Q: What does DFT-PBE give for La3Al2Si2O5 (Cmmm)?
A: The magnetic moment is 0.00 μB per atom.

Q: What does DFT-PBE give for MoSi2N4 (P63/mmc)?
A: The magnetic moment is 0.00 μB per atom.

Task: estimate the DFT-r2SCAN result for YSiTe (#62).
Answer: magnetic moment 0.00 μB per atom

Task: estimate the r²SCAN+U result for Ba2La2Co4O11 (#65).
Answer: magnetic moment 0.00 μB per atom

Task: estimate the DFT-r2SCAN result for Na2Ag2F9 (#8) (remark: the magnetic order is undecided).
Answer: magnetic moment 0.08 μB per atom

Task: estimate the DFT-PBE result for TaO (#221).
Answer: magnetic moment 0.00 μB per atom

Task: estimate the r²SCAN+rVV10 result for LaCN2 (#166).
Answer: magnetic moment 0.00 μB per atom

Q: What does DFT-r2SCAN give for Cs3SrTlSn3 (P21/m)?
A: The magnetic moment is 0.00 μB per atom.

Q: What does DFT-r2SCAN give for GaTaO4 (Pc)?
A: The magnetic moment is 0.00 μB per atom.

Q: What does DFT-PBE give for KPdBi2 (#129)?
A: The magnetic moment is 0.00 μB per atom.

Task: estimate the DFT-r2SCAN result for vacancy-ordered double perovskite Rb2HfCl6 (#225).
Answer: magnetic moment 0.00 μB per atom

Q: What does DFT-r2SCAN give for VWB (Pnma)?
A: The magnetic moment is 0.00 μB per atom.

Q: What does DFT-PBE give for Zr2Ni2InSb (#122)?
A: The magnetic moment is 0.00 μB per atom.

Task: estimate the DFT-r2SCAN result for Zr3Co4NiB2 (#127).
Answer: magnetic moment 0.34 μB per atom

Q: What does r²SCAN+rVV10 give for Ba2Lu2S5 (Amm2)?
A: The magnetic moment is 0.00 μB per atom.

Q: What does DFT-PBE give for Lu3O3(BO3) (Cmc21)?
A: The magnetic moment is 0.00 μB per atom.

Q: What does DFT-r2SCAN give for RbAg4As2 (R-3m)?
A: The magnetic moment is 0.00 μB per atom.

Task: estimate the r²SCANh result for MgTiO2 (#160).
Answer: magnetic moment 0.00 μB per atom

Task: estimate the DFT (LDA) result for NbMnAs (#62) (remark: the magnetic order is undecided).
Answer: magnetic moment 0.31 μB per atom

Q: What does DFT-r2SCAN give for HgTa2S6 (#12)?
A: The magnetic moment is 0.00 μB per atom.

Task: estimate the DFT-r2SCAN result for HfZr2Si6 (Cmcm).
Answer: magnetic moment 0.00 μB per atom

Q: What does DFT-r2SCAN give for SmGa2Al2 (#139) (remark: 4f moments left out)?
A: The magnetic moment is 0.00 μB per atom.

Task: estimate the DFT-r2SCAN result for Eu4B2O9 (#2) (remark: the magnetic order is undecided).
Answer: magnetic moment 1.60 μB per atom

Task: estimate the r²SCAN+U result for Rb2Ni2F9 (Cm) (remark: the magnetic order is undecided).
Answer: magnetic moment 0.08 μB per atom

Q: What does r²SCAN+rVV10 give for KNaBiAs (P21/c)?
A: The magnetic moment is 0.00 μB per atom.

Q: What does DFT-r2SCAN give for MnCl3 (Fddd)?
A: The magnetic moment is 0.00 μB per atom.

Task: estimate the DFT-r2SCAN result for LaCo9Si4 (#140) (remark: the magnetic order is undecided).
Answer: magnetic moment 0.72 μB per atom

Q: What does DFT-r2SCAN give for KZn3InO5 (#11)?
A: The magnetic moment is 0.00 μB per atom.

Q: What does DFT-PBE give for MgAu6Ga2 (#189)?
A: The magnetic moment is 0.00 μB per atom.

Task: estimate the DFT-r2SCAN result for Sr2ScVO6 (C2/m).
Answer: magnetic moment 0.00 μB per atom

Task: estimate the r²SCAN+rVV10 result for Ge(OH)2 (#164).
Answer: magnetic moment 0.00 μB per atom

Q: What does r²SCAN+D3 give for N2S5O4I4 (#5)?
A: The magnetic moment is 0.00 μB per atom.